Simulation summary

Crystal	Case	Theory	Remark	Mean pre-modification ICOHP of the unbroken back bonds to As for a lifted surface Ga atom that binds 3 added F [eV]	Mean ICOHP of unbroken Ga–As backbonds after surface modification (lifted surface Ga bound to 3 added F) [eV]
initially bare GaAs(110), after adsorbing 4.4 F per nm²	1.35 nm² cell	r²SCAN+rVV10	a rebuilt layer, which a real surface needn't reach; from a provisional projection	-5.55	-5.72